Relaxed structures from a DFT study of a neutral Al atom on Si's site in clean Si(001)-2×1, with its top layer of As

They can include metastable forms and reference structures, such as a clean host or a free molecule. Learned potentials proposed many of the starting structures, and made any amorphous part.

A slab (AlAs16H32Si207, net moment 1 μB), relaxed in r2SCAN+rVV10 with the first 64 atoms held:
256
Lattice="15.3748 0 0 0 15.3748 0 0 0 32.5" pbc="T T F"
H 1.133 1.922 6
H 2.711 1.922 6
H 4.977 1.922 6
H 6.554 1.922 6
H 8.82 1.922 6
H 10.398 1.922 6
H 12.664 1.922 6
H 14.242 1.922 6
H 1.133 5.766 6
H 2.711 5.766 6
H 4.977 5.766 6
H 6.554 5.766 6
H 8.82 5.766 6
H 10.398 5.766 6
H 12.664 5.766 6
H 14.242 5.766 6
H 1.133 9.609 6
H 2.711 9.609 6
H 4.977 9.609 6
H 6.554 9.609 6
H 8.82 9.609 6
H 10.398 9.609 6
H 12.664 9.609 6
H 14.242 9.609 6
H 1.133 13.453 6
H 2.711 13.453 6
H 4.977 13.453 6
H 6.554 13.453 6
H 8.82 13.453 6
H 10.398 13.453 6
H 12.664 13.453 6
H 14.242 13.453 6
Si 0 1.922 6.968
Si 3.844 1.922 6.968
Si 7.687 1.922 6.968
Si 11.531 1.922 6.968
Si 0 5.766 6.968
Si 3.844 5.766 6.968
Si 7.687 5.766 6.968
Si 11.531 5.766 6.968
Si 0 9.609 6.968
Si 3.844 9.609 6.968
Si 7.687 9.609 6.968
Si 11.531 9.609 6.968
Si 0 13.453 6.968
Si 3.844 13.453 6.968
Si 7.687 13.453 6.968
Si 11.531 13.453 6.968
Si 0 0 8.327
Si 3.844 0 8.327
Si 7.687 0 8.327
Si 11.531 0 8.327
Si 0 3.844 8.327
Si 3.844 3.844 8.327
Si 7.687 3.844 8.327
Si 11.531 3.844 8.327
Si 0 7.687 8.327
Si 3.844 7.687 8.327
Si 7.687 7.687 8.327
Si 11.531 7.687 8.327
Si 0 11.531 8.327
Si 3.844 11.531 8.327
Si 7.687 11.531 8.327
Si 11.531 11.531 8.327
Si 1.922 0 9.681
Si 5.766 0.001 9.688
Si 9.609 0.001 9.68
Si 13.453 0.001 9.687
Si 1.922 3.844 9.681
Si 5.766 3.844 9.688
Si 9.609 3.844 9.681
Si 13.453 3.844 9.688
Si 1.922 7.687 9.681
Si 5.766 7.687 9.688
Si 9.609 7.687 9.681
Si 13.453 7.687 9.688
Si 1.922 11.531 9.68
Si 5.766 11.531 9.688
Si 9.609 11.531 9.681
Si 13.453 11.53 9.687
Si 1.922 1.921 11.036
Si 9.609 1.922 11.036
Si 1.922 5.765 11.036
Si 9.609 5.766 11.036
Si 1.922 9.609 11.036
Si 9.609 9.61 11.036
Si 1.922 13.452 11.035
Si 5.766 13.453 11.048
Si 9.61 13.454 11.035
Si 13.453 13.453 11.046
Si 5.766 1.922 11.05
Si 13.453 1.922 11.051
Si 5.766 5.766 11.051
Si 13.453 5.766 11.05
Si 5.766 9.609 11.05
Si 13.453 9.609 11.051
Si 0.008 1.922 12.403
Si 3.835 1.923 12.402
Si 7.696 1.922 12.402
Si 11.523 1.923 12.403
Si 0.008 5.766 12.402
Si 3.835 5.766 12.402
Si 7.696 5.765 12.402
Si 11.523 5.766 12.402
Si 0.009 9.609 12.403
Si 3.835 9.609 12.402
Si 7.696 9.608 12.402
Si 11.523 9.609 12.403
Si 0.006 13.453 12.398
Si 3.836 13.453 12.4
Si 7.695 13.453 12.4
Si 11.525 13.453 12.398
Si 3.831 0 13.76
Si 7.7 -0.001 13.76
Si 11.519 -0.001 13.759
Si 0.014 3.844 13.762
Si 3.831 3.844 13.762
Si 7.701 3.844 13.762
Si 11.517 3.845 13.762
Si 0.014 7.686 13.762
Si 3.831 7.688 13.762
Si 7.701 7.687 13.762
Si 11.517 7.687 13.762
Si 0.012 11.533 13.759
Si 3.831 11.532 13.76
Si 7.7 11.531 13.76
Si 11.519 11.533 13.759
Si 0.012 15.373 13.759
Si 5.766 0 15.092
Si 13.453 0.002 15.092
Si 1.922 3.846 15.15
Si 5.766 3.845 15.093
Si 9.609 3.844 15.15
Si 13.453 3.845 15.093
Si 1.922 7.687 15.15
Si 5.766 7.686 15.093
Si 9.609 7.685 15.15
Si 13.453 7.686 15.093
Si 1.921 11.536 15.143
Si 5.766 11.531 15.092
Si 9.61 11.534 15.144
Si 13.453 11.53 15.092
Si 1.921 15.372 15.143
Si 9.611 15.37 15.143
Si 5.766 1.922 16.441
Si 13.453 1.924 16.441
Si 5.766 5.766 16.445
Si 13.453 5.766 16.443
Si 5.766 9.609 16.441
Si 13.453 9.607 16.441
Si 5.766 13.453 16.442
Si 13.453 13.453 16.437
Si 1.92 1.918 16.513
Si 9.612 1.916 16.512
Si 1.927 5.767 16.525
Si 9.604 5.765 16.525
Si 1.92 9.616 16.512
Si 9.612 9.613 16.513
Si 1.927 13.454 16.52
Si 9.605 13.452 16.52
Si 3.879 1.921 17.831
Si 7.653 1.919 17.83
Si 11.571 1.924 17.838
Si 15.335 1.926 17.838
Si 3.89 5.767 17.848
Si 7.641 5.765 17.848
Si 11.571 5.765 17.84
Si 15.335 5.767 17.84
Si 3.879 9.613 17.83
Si 7.652 9.61 17.831
Si 11.571 9.606 17.838
Si 15.335 9.607 17.837
Si 3.89 13.454 17.845
Si 7.641 13.452 17.845
Si 11.571 13.452 17.833
Si 15.335 13.454 17.833
Si 3.911 0.006 19.203
Si 7.621 0.004 19.203
Si 11.591 0 19.191
Si 15.315 0 19.191
Si 3.912 3.833 19.2
Si 7.62 3.83 19.199
Si 11.586 3.845 19.201
Si 15.32 3.845 19.201
Si 3.911 7.702 19.199
Si 7.62 7.698 19.2
Si 11.586 7.686 19.201
Si 15.32 7.687 19.201
Si 3.911 11.527 19.203
Si 7.62 11.525 19.203
Si 11.591 11.532 19.191
Si 15.315 11.532 19.191
Si 1.923 0.006 20.427
Si 9.608 0.004 20.427
Si 1.93 3.857 20.439
Si 9.601 3.854 20.438
Si 1.93 7.677 20.438
Si 9.602 7.675 20.439
Si 1.923 11.527 20.427
Si 9.608 11.526 20.427
Si 5.766 0.002 20.699
Si 5.766 3.821 20.667
Si 13.453 3.842 20.672
Si 5.765 7.711 20.667
Si 13.453 7.689 20.672
Si 5.765 11.53 20.699
Si 13.453 11.536 20.667
Si 13.453 15.37 20.667
Si 1.917 1.928 21.731
Si 9.614 1.927 21.731
Si 1.917 9.605 21.732
Si 9.614 9.603 21.732
Si 1.92 13.454 21.722
Si 9.611 13.452 21.722
Si 1.915 5.767 21.769
Si 9.616 5.765 21.769
Si 5.766 1.929 22.108
Si 13.453 1.912 22.072
Si 13.453 5.766 22.075
Si 5.765 9.603 22.108
Si 13.453 9.62 22.072
Si 5.766 13.453 22.101
Si 13.453 13.453 22.082
Al 5.766 5.766 22.192
Si 0.157 1.916 23.242
Si 11.374 1.915 23.242
Si 0.157 9.617 23.242
Si 11.374 9.615 23.242
Si 0.172 13.454 23.245
Si 11.36 13.453 23.245
Si 3.655 1.939 23.27
Si 7.877 1.937 23.27
Si 0.138 5.767 23.25
Si 11.393 5.765 23.25
Si 3.654 9.595 23.271
Si 7.877 9.593 23.271
Si 3.663 13.453 23.252
Si 7.868 13.453 23.252
Si 3.607 5.768 23.35
Si 7.924 5.765 23.35
As 3.182 0 24.673
As 8.349 -0.001 24.673
As 0.555 3.833 24.677
As 3.09 3.832 24.718
As 8.442 3.83 24.719
As 10.978 3.831 24.677
As 0.554 7.7 24.677
As 3.09 7.702 24.719
As 8.441 7.7 24.719
As 10.977 7.699 24.677
As 0.633 11.534 24.671
As 3.182 11.533 24.673
As 8.349 11.532 24.673
As 10.898 11.533 24.671
As 0.634 15.373 24.671
As 10.898 15.372 24.671

A slab (AlAs16H32Si207, net moment 0.9 μB), relaxed in r2SCAN+rVV10 with the first 64 atoms held:
256
Lattice="15.3748 0 0 0 15.3748 0 0 0 32.5" pbc="T T F"
H 1.133 1.922 6
H 2.711 1.922 6
H 4.977 1.922 6
H 6.554 1.922 6
H 8.82 1.922 6
H 10.398 1.922 6
H 12.664 1.922 6
H 14.242 1.922 6
H 1.133 5.766 6
H 2.711 5.766 6
H 4.977 5.766 6
H 6.554 5.766 6
H 8.82 5.766 6
H 10.398 5.766 6
H 12.664 5.766 6
H 14.242 5.766 6
H 1.133 9.609 6
H 2.711 9.609 6
H 4.977 9.609 6
H 6.554 9.609 6
H 8.82 9.609 6
H 10.398 9.609 6
H 12.664 9.609 6
H 14.242 9.609 6
H 1.133 13.453 6
H 2.711 13.453 6
H 4.977 13.453 6
H 6.554 13.453 6
H 8.82 13.453 6
H 10.398 13.453 6
H 12.664 13.453 6
H 14.242 13.453 6
Si 0 1.922 6.968
Si 3.844 1.922 6.968
Si 7.687 1.922 6.968
Si 11.531 1.922 6.968
Si 0 5.766 6.968
Si 3.844 5.766 6.968
Si 7.687 5.766 6.968
Si 11.531 5.766 6.968
Si 0 9.609 6.968
Si 3.844 9.609 6.968
Si 7.687 9.609 6.968
Si 11.531 9.609 6.968
Si 0 13.453 6.968
Si 3.844 13.453 6.968
Si 7.687 13.453 6.968
Si 11.531 13.453 6.968
Si 0 0 8.327
Si 3.844 0 8.327
Si 7.687 0 8.327
Si 11.531 0 8.327
Si 0 3.844 8.327
Si 3.844 3.844 8.327
Si 7.687 3.844 8.327
Si 11.531 3.844 8.327
Si 0 7.687 8.327
Si 3.844 7.687 8.327
Si 7.687 7.687 8.327
Si 11.531 7.687 8.327
Si 0 11.531 8.327
Si 3.844 11.531 8.327
Si 7.687 11.531 8.327
Si 11.531 11.531 8.327
Si 1.922 0 9.681
Si 5.766 0.001 9.688
Si 9.609 0.001 9.681
Si 13.453 0.001 9.687
Si 1.922 3.844 9.681
Si 5.766 3.844 9.688
Si 9.609 3.844 9.681
Si 13.453 3.844 9.688
Si 1.922 7.687 9.681
Si 5.766 7.687 9.688
Si 9.609 7.687 9.681
Si 13.453 7.687 9.688
Si 1.922 11.531 9.681
Si 5.766 11.531 9.688
Si 9.609 11.531 9.681
Si 13.453 11.53 9.687
Si 1.922 1.922 11.036
Si 9.609 1.923 11.036
Si 1.922 5.765 11.036
Si 9.609 5.766 11.036
Si 1.922 9.609 11.036
Si 9.609 9.61 11.036
Si 1.922 13.452 11.035
Si 5.766 13.453 11.048
Si 9.61 13.454 11.035
Si 13.453 13.453 11.046
Si 5.766 1.922 11.05
Si 13.453 1.922 11.051
Si 5.766 5.766 11.051
Si 13.453 5.766 11.05
Si 5.766 9.609 11.05
Si 13.453 9.609 11.051
Si 0.008 1.923 12.403
Si 3.835 1.923 12.402
Si 7.696 1.923 12.402
Si 11.523 1.923 12.403
Si 0.008 5.766 12.402
Si 3.835 5.766 12.403
Si 7.696 5.765 12.403
Si 11.523 5.766 12.402
Si 0.009 9.609 12.403
Si 3.835 9.609 12.402
Si 7.696 9.608 12.402
Si 11.523 9.609 12.403
Si 0.006 13.453 12.398
Si 3.836 13.453 12.4
Si 7.695 13.453 12.4
Si 11.525 13.453 12.398
Si 3.831 0 13.76
Si 7.7 -0.001 13.76
Si 11.519 -0.001 13.759
Si 0.015 3.844 13.763
Si 3.831 3.844 13.763
Si 7.7 3.844 13.763
Si 11.517 3.845 13.763
Si 0.014 7.686 13.763
Si 3.831 7.688 13.763
Si 7.7 7.687 13.763
Si 11.517 7.687 13.763
Si 0.012 11.532 13.759
Si 3.831 11.532 13.76
Si 7.7 11.532 13.76
Si 11.519 11.534 13.759
Si 0.012 15.373 13.759
Si 5.766 0.001 15.092
Si 13.453 0.002 15.093
Si 5.766 3.845 15.094
Si 13.453 3.845 15.094
Si 1.923 7.687 15.15
Si 5.766 7.686 15.094
Si 13.453 7.686 15.094
Si 1.921 11.536 15.143
Si 5.766 11.531 15.092
Si 9.61 11.534 15.143
Si 13.453 11.53 15.093
Si 1.921 15.373 15.143
Si 9.611 15.37 15.143
Si 1.923 3.846 15.15
Si 9.609 3.844 15.15
Si 9.609 7.685 15.15
Si 5.766 1.922 16.441
Si 13.454 1.924 16.442
Si 5.766 5.766 16.446
Si 13.453 5.766 16.444
Si 5.766 9.609 16.441
Si 13.453 9.607 16.441
Si 5.766 13.453 16.442
Si 13.453 13.453 16.437
Si 1.92 1.918 16.513
Si 9.611 1.916 16.512
Si 1.928 5.767 16.526
Si 9.603 5.765 16.526
Si 1.92 9.616 16.512
Si 9.611 9.614 16.513
Si 1.927 13.454 16.52
Si 9.604 13.452 16.52
Si 3.879 1.921 17.831
Si 7.652 1.919 17.83
Si 11.57 1.924 17.838
Si 15.336 1.926 17.838
Si 3.89 5.767 17.85
Si 7.641 5.765 17.85
Si 11.57 5.765 17.841
Si 15.336 5.767 17.841
Si 3.879 9.613 17.83
Si 7.652 9.61 17.831
Si 11.57 9.606 17.838
Si 15.336 9.608 17.837
Si 3.89 13.454 17.845
Si 7.641 13.452 17.845
Si 11.57 13.453 17.833
Si 15.336 13.454 17.833
Si 3.911 0.006 19.203
Si 7.62 0.004 19.202
Si 11.591 0 19.191
Si 15.315 0 19.191
Si 3.913 3.833 19.2
Si 7.619 3.829 19.2
Si 11.586 3.845 19.201
Si 15.321 3.845 19.201
Si 3.912 7.702 19.2
Si 7.619 7.699 19.2
Si 11.586 7.687 19.201
Si 15.32 7.687 19.201
Si 3.911 11.528 19.202
Si 7.621 11.526 19.203
Si 11.591 11.532 19.191
Si 15.316 11.532 19.191
Si 1.923 0.006 20.427
Si 9.607 0.004 20.426
Si 1.931 3.857 20.439
Si 9.601 3.854 20.438
Si 1.93 7.678 20.438
Si 9.601 7.676 20.439
Si 1.924 11.528 20.426
Si 9.608 11.526 20.427
Si 5.766 0 20.698
Si 5.767 3.82 20.669
Si 13.454 3.842 20.672
Si 5.765 7.713 20.669
Si 13.453 7.69 20.671
Si 5.766 11.531 20.698
Si 13.453 11.537 20.666
Si 13.453 15.37 20.667
Si 1.917 1.928 21.731
Si 9.615 1.926 21.731
Si 1.917 9.606 21.731
Si 9.614 9.604 21.731
Si 1.92 13.454 21.722
Si 9.611 13.452 21.722
Si 1.915 5.768 21.768
Si 9.617 5.765 21.768
Si 5.766 1.927 22.106
Si 13.454 1.912 22.071
Si 13.453 5.766 22.074
Si 5.765 9.605 22.107
Si 13.453 9.62 22.071
Si 5.766 13.453 22.101
Si 13.453 13.453 22.081
Al 5.766 5.766 22.188
Si 0.157 1.915 23.242
Si 11.375 1.913 23.242
Si 0.138 5.767 23.25
Si 11.394 5.766 23.25
Si 0.157 9.619 23.242
Si 11.374 9.617 23.242
Si 0.172 13.453 23.245
Si 11.36 13.453 23.245
Si 3.656 1.936 23.27
Si 7.877 1.936 23.27
Si 3.609 5.77 23.349
Si 7.923 5.766 23.349
Si 3.655 9.598 23.27
Si 7.876 9.597 23.27
Si 3.664 13.454 23.253
Si 7.868 13.453 23.253
As 3.182 -0.001 24.674
As 0.556 3.833 24.675
As 3.091 3.832 24.714
As 8.442 3.83 24.716
As 10.977 3.831 24.675
As 0.554 7.701 24.676
As 3.09 7.704 24.717
As 8.441 7.702 24.716
As 10.976 7.7 24.676
As 0.632 11.535 24.672
As 3.182 11.534 24.675
As 8.35 11.533 24.675
As 10.899 11.534 24.672
As 0.633 15.373 24.672
As 8.349 15.373 24.674
As 10.899 15.372 24.672

A slab (AlAs16H32Si207, net moment 1 μB), relaxed in r2SCAN+rVV10 with the first 64 atoms held:
256
Lattice="15.3748 0 0 0 15.3748 0 0 0 32.5" pbc="T T F"
H 1.133 1.922 6
H 2.711 1.922 6
H 4.977 1.922 6
H 6.554 1.922 6
H 8.82 1.922 6
H 10.398 1.922 6
H 12.664 1.922 6
H 14.242 1.922 6
H 1.133 5.766 6
H 2.711 5.766 6
H 4.977 5.766 6
H 6.554 5.766 6
H 8.82 5.766 6
H 10.398 5.766 6
H 12.664 5.766 6
H 14.242 5.766 6
H 1.133 9.609 6
H 2.711 9.609 6
H 4.977 9.609 6
H 6.554 9.609 6
H 8.82 9.609 6
H 10.398 9.609 6
H 12.664 9.609 6
H 14.242 9.609 6
H 1.133 13.453 6
H 2.711 13.453 6
H 4.977 13.453 6
H 6.554 13.453 6
H 8.82 13.453 6
H 10.398 13.453 6
H 12.664 13.453 6
H 14.242 13.453 6
Si 0 1.922 6.968
Si 3.844 1.922 6.968
Si 7.687 1.922 6.968
Si 11.531 1.922 6.968
Si 0 5.766 6.968
Si 3.844 5.766 6.968
Si 7.687 5.766 6.968
Si 11.531 5.766 6.968
Si 0 9.609 6.968
Si 3.844 9.609 6.968
Si 7.687 9.609 6.968
Si 11.531 9.609 6.968
Si 0 13.453 6.968
Si 3.844 13.453 6.968
Si 7.687 13.453 6.968
Si 11.531 13.453 6.968
Si 0 0 8.327
Si 3.844 0 8.327
Si 7.687 0 8.327
Si 11.531 0 8.327
Si 0 3.844 8.327
Si 3.844 3.844 8.327
Si 7.687 3.844 8.327
Si 11.531 3.844 8.327
Si 0 7.687 8.327
Si 3.844 7.687 8.327
Si 7.687 7.687 8.327
Si 11.531 7.687 8.327
Si 0 11.531 8.327
Si 3.844 11.531 8.327
Si 7.687 11.531 8.327
Si 11.531 11.531 8.327
Si 1.921 0.001 9.679
Si 5.766 0 9.689
Si 9.609 0.001 9.68
Si 13.453 0.001 9.689
Si 1.922 3.844 9.68
Si 5.766 3.844 9.689
Si 9.609 3.844 9.68
Si 13.453 3.844 9.689
Si 1.922 7.687 9.68
Si 5.766 7.687 9.689
Si 9.609 7.687 9.68
Si 13.453 7.687 9.689
Si 1.921 11.529 9.679
Si 5.766 11.531 9.689
Si 9.61 11.53 9.68
Si 13.453 11.531 9.689
Si 1.921 1.923 11.035
Si 9.61 1.923 11.035
Si 1.921 5.765 11.035
Si 9.61 5.766 11.036
Si 1.921 9.608 11.035
Si 9.61 9.609 11.035
Si 1.92 13.452 11.03
Si 9.61 13.453 11.033
Si 13.453 13.453 11.05
Si 5.766 1.922 11.051
Si 13.453 1.923 11.051
Si 5.766 5.766 11.051
Si 13.453 5.766 11.052
Si 5.766 9.609 11.051
Si 13.453 9.609 11.051
Si 5.766 13.453 11.05
Si 0.009 1.924 12.403
Si 3.834 1.923 12.401
Si 7.698 1.923 12.402
Si 11.522 1.923 12.403
Si 0.009 5.766 12.403
Si 3.834 5.766 12.401
Si 7.698 5.766 12.403
Si 11.522 5.766 12.403
Si 0.009 9.607 12.403
Si 3.834 9.608 12.401
Si 7.698 9.608 12.402
Si 11.522 9.608 12.403
Si 0.01 13.452 12.399
Si 3.831 13.453 12.395
Si 7.699 13.453 12.4
Si 11.522 13.453 12.4
Si 0.016 -0.001 13.758
Si 7.704 0 13.759
Si 11.518 0 13.76
Si 0.013 3.845 13.764
Si 3.829 3.845 13.761
Si 7.704 3.844 13.763
Si 11.517 3.844 13.763
Si 0.013 7.686 13.764
Si 3.829 7.686 13.761
Si 7.704 7.687 13.763
Si 11.517 7.687 13.763
Si 0.016 11.531 13.758
Si 3.826 11.534 13.755
Si 7.704 11.532 13.759
Si 11.518 11.531 13.76
Si 3.826 15.372 13.755
Si 1.922 0.001 15.149
Si 5.766 3.845 15.089
Si 13.451 3.846 15.096
Si 5.766 7.687 15.089
Si 13.451 7.685 15.095
Si 1.922 11.531 15.149
Si 5.763 11.536 15.08
Si 13.455 11.532 15.087
Si 5.762 15.37 15.079
Si 13.455 15.373 15.086
Si 9.612 0.002 15.15
Si 1.922 3.845 15.152
Si 9.611 3.845 15.154
Si 1.922 7.687 15.152
Si 9.61 7.686 15.154
Si 9.612 11.53 15.15
Si 5.76 1.914 16.422
Si 13.458 1.919 16.433
Si 5.771 5.766 16.439
Si 13.447 5.766 16.45
Si 5.76 9.617 16.423
Si 13.456 9.611 16.435
Si 5.768 13.453 16.433
Si 13.457 13.453 16.434
Si 1.922 1.923 16.522
Si 9.612 1.922 16.525
Si 1.921 5.766 16.525
Si 9.611 5.766 16.529
Si 1.921 9.61 16.522
Si 9.612 9.609 16.525
Si 1.924 13.453 16.519
Si 9.613 13.453 16.521
Si 3.892 1.921 17.833
Si 7.631 1.915 17.822
Si 11.585 1.921 17.838
Si 15.33 1.924 17.84
Si 3.892 5.767 17.838
Si 7.645 5.766 17.845
Si 15.329 5.766 17.844
Si 3.891 9.612 17.833
Si 7.632 9.617 17.823
Si 11.582 9.607 17.841
Si 15.33 9.608 17.84
Si 3.892 13.454 17.834
Si 7.645 13.453 17.835
Si 11.581 13.452 17.836
Si 15.333 13.453 17.837
Si 11.569 5.765 17.859
Si 3.911 0 19.193
Si 7.628 0.001 19.194
Si 11.604 -0.001 19.196
Si 15.315 0 19.196
Si 3.911 3.842 19.194
Si 7.618 3.827 19.183
Si 11.595 3.835 19.209
Si 15.307 3.844 19.204
Si 3.909 7.692 19.194
Si 7.617 7.704 19.185
Si 11.591 7.693 19.214
Si 15.305 7.688 19.204
Si 3.911 11.533 19.194
Si 7.627 11.531 19.194
Si 11.603 11.531 19.197
Si 15.315 11.532 19.197
Si 1.927 0 20.422
Si 1.926 3.841 20.419
Si 9.589 3.776 20.405
Si 1.924 7.692 20.419
Si 9.584 7.753 20.413
Si 1.927 11.533 20.422
Si 9.615 11.55 20.421
Si 9.616 15.355 20.42
Si 13.461 0 20.685
Si 5.771 3.841 20.679
Si 13.455 3.852 20.701
Si 5.768 7.695 20.678
Si 13.454 7.68 20.703
Si 5.77 11.536 20.679
Si 13.46 11.532 20.686
Si 5.77 15.372 20.678
Si 1.93 1.922 21.726
Si 9.631 1.893 21.718
Si 1.939 5.766 21.715
Al 9.702 5.758 21.732
Si 1.929 9.611 21.726
Si 9.627 9.638 21.723
Si 1.928 13.454 21.727
Si 9.617 13.453 21.728
Si 5.767 1.919 22.088
Si 13.467 1.921 22.096
Si 5.75 5.769 22.088
Si 13.492 5.766 22.133
Si 5.767 9.615 22.09
Si 13.465 9.612 22.098
Si 5.771 13.455 22.094
Si 13.462 13.454 22.095
Si 7.871 1.892 23.234
Si 3.667 5.768 23.249
Si 7.87 9.645 23.241
Si 0.189 1.922 23.256
Si 3.676 1.919 23.253
Si 11.373 1.92 23.258
Si 0.217 5.767 23.251
Si 7.793 5.782 23.297
Si 11.458 5.769 23.345
Si 0.188 9.611 23.256
Si 3.675 9.615 23.253
Si 11.372 9.613 23.261
Si 0.185 13.454 23.255
Si 3.674 13.454 23.253
Si 7.871 13.456 23.252
Si 11.364 13.454 23.252
As 8.371 3.839 24.61
As 8.364 7.708 24.633
As 0.656 0 24.683
As 3.208 0 24.682
As 0.669 3.845 24.68
As 3.219 3.844 24.678
As 10.937 3.82 24.726
As 0.669 7.688 24.68
As 3.218 7.69 24.678
As 10.934 7.716 24.729
As 0.655 11.533 24.683
As 3.208 11.534 24.682
As 8.342 11.544 24.689
As 10.898 11.538 24.685
As 8.344 15.371 24.686
As 10.9 15.372 24.683
